DFT results

## trigonal Ti6N (space group P-31c, No. 163), (11-22)-oriented surface
r²SCAN results
work function: 4.0 eV